r²SCAN+rVV10 predicts that Br2 Hg3 Te2 in I213 has a highest phonon frequency of 183 cm-1, a highest longitudinal phonon frequency at gamma of 183 cm-1, a mean phonon frequency of 81 cm-1, a Debye temperature of the mean phonon frequency of 155 K, a widest phonon gap of 37 cm-1 and a zero point energy of 15.0 meV/atom.

r²SCAN+U predicts that K2 N6 Ni1 O12 Sr1 in Fm-3 has a highest phonon frequency of 1410 cm-1, a mean phonon frequency of 465 cm-1, a Debye temperature of the mean phonon frequency of 892 K, a widest phonon gap of 488 cm-1, a zero point energy of 86.5 meV/atom and an isochoric specific heat at 298 K of 0.771 J/(g K).

r²SCAN+U gives BaFe2(PO4)2 in P1 a highest phonon frequency of 1170 cm-1, a highest longitudinal phonon frequency at gamma of 1169 cm-1, a mean phonon frequency of 441 cm-1, a Debye temperature of the mean phonon frequency of 846 K, a widest phonon gap of 303 cm-1 and a zero point energy of 82.0 meV/atom.

r²SCAN predicts that hexagonal NiSe in P63/mmc has a highest phonon frequency of 232 cm-1, a highest longitudinal phonon frequency at gamma of 221 cm-1, a mean phonon frequency of 154 cm-1, a Debye temperature of the mean phonon frequency of 296 K, a widest phonon gap of 0 cm-1 and a zero point energy of 28.7 meV/atom.

r²SCAN gives Cu2AuSbS4 in I-42m (remark: has imaginary modes; may be too low, without LO-TO splitting) a highest phonon frequency of 330 cm-1.

r²SCAN gives Ba2 Cu1 Hg1 O4 in P4/mmm a highest phonon frequency of 662 cm-1, a highest longitudinal phonon frequency at gamma of 662 cm-1, a mean phonon frequency of 235 cm-1, a Debye temperature of the mean phonon frequency of 451 K, a widest phonon gap of 0 cm-1 and a zero point energy of 43.7 meV/atom.

r²SCAN gives Ge2 Mg6 Si1 in Immm a highest phonon frequency of 344 cm-1, a highest longitudinal phonon frequency at gamma of 332 cm-1, a mean phonon frequency of 208 cm-1, a Debye temperature of the mean phonon frequency of 399 K, a widest phonon gap of 0 cm-1 and a zero point energy of 38.6 meV/atom.

r²SCAN+U predicts that BaMoO3 in C2221 has a highest phonon frequency of 728 cm-1, a highest longitudinal phonon frequency at gamma of 717 cm-1, a mean phonon frequency of 296 cm-1, a Debye temperature of the mean phonon frequency of 568 K, a widest phonon gap of 0 cm-1 and a zero point energy of 55.1 meV/atom.